Relaxed structures from a DFT study of ZrCl4 adsorbed on bare NiO(100)

They can include metastable forms and reference structures, such as a clean host or a free molecule. Learned potentials proposed many of the starting structures, and made any amorphous part.

A slab (Cl4Ni48O48Zr), relaxed in r2SCAN+rVV10 with the first 32 atoms held:
101
Lattice="11.7369 0 0 0 11.7369 0 0 0 25" pbc="T T F"
O 1.479 1.464 5
O 4.413 1.464 5
O 7.348 1.464 5
O 10.282 1.464 5
Ni 0.016 2.931 5.016
Ni 2.951 2.931 5.016
Ni 5.885 2.931 5.016
Ni 8.819 2.931 5.016
O 1.479 4.398 5
O 4.413 4.398 5
O 7.348 4.398 5
O 10.282 4.398 5
Ni 0.016 5.865 5.016
Ni 2.951 5.865 5.016
Ni 5.885 5.865 5.016
Ni 8.819 5.865 5.016
O 1.479 7.332 5
O 4.413 7.332 5
O 7.348 7.332 5
O 10.282 7.332 5
Ni 0.016 8.799 5.016
Ni 2.951 8.799 5.016
Ni 5.885 8.799 5.016
Ni 8.819 8.799 5.016
O 1.479 10.266 5
O 4.413 10.266 5
O 7.348 10.266 5
O 10.282 10.266 5
Ni 0.016 11.733 5.016
Ni 2.951 11.733 5.016
Ni 5.885 11.733 5.016
Ni 8.819 11.733 5.016
Ni 4.401 4.402 7.044
Ni 10.261 4.402 7.042
O 8.793 5.87 7.05
O 8.793 8.793 7.05
Ni 4.401 10.262 7.044
Ni 10.261 10.261 7.042
O 0.008 0.013 7.103
O 2.911 0.013 7.104
Ni 1.458 1.464 7.056
Ni 4.394 1.464 7.065
Ni 7.332 1.464 7.054
Ni 10.266 1.464 7.06
O 0.008 2.914 7.103
O 2.911 2.913 7.105
O 5.867 2.932 7.055
O 8.794 2.933 7.054
Ni 1.462 4.394 7.065
Ni 7.332 4.399 7.055
O 2.932 5.868 7.054
O 5.869 5.869 7.051
O 11.732 5.868 7.054
Ni 1.464 7.332 7.054
Ni 4.399 7.332 7.055
Ni 7.332 7.332 7.051
Ni 10.265 7.332 7.056
O 2.932 8.796 7.054
O 5.869 8.795 7.051
O 11.732 8.796 7.054
Ni 1.463 10.27 7.065
Ni 7.332 10.264 7.055
O 5.867 11.732 7.055
O 8.794 11.731 7.053
O 4.407 1.463 9.092
O 7.319 1.463 9.114
O 10.233 1.464 9.088
Ni 5.865 2.933 9.099
Ni 8.769 2.933 9.098
O 1.449 4.411 9.091
O 4.426 4.441 9.064
O 7.318 4.4 9.113
O 10.21 4.442 9.063
Ni 2.915 5.879 9.098
Ni 5.859 5.876 9.096
Ni 8.77 5.875 9.096
Ni 11.713 5.88 9.098
O 1.449 7.332 9.114
O 4.386 7.332 9.113
O 7.318 7.332 9.116
O 10.249 7.332 9.113
Ni 2.915 8.784 9.098
Ni 5.859 8.787 9.096
Ni 8.77 8.788 9.096
Ni 11.713 8.784 9.098
O 4.426 10.222 9.064
O 10.21 10.221 9.063
O 1.45 10.253 9.091
O 7.318 10.264 9.113
Ni 5.866 11.73 9.099
Ni 8.769 11.73 9.098
Ni 3.02 3.024 9.2
Ni 11.62 3.026 9.194
Ni 3.021 11.639 9.199
Ni 11.62 11.638 9.194
O 1.453 1.463 9.335
Zr 1.449 1.463 11.269
Cl 3.163 3.174 11.665
Cl 11.476 3.175 11.668
Cl 3.164 11.491 11.667
Cl 11.475 11.489 11.666
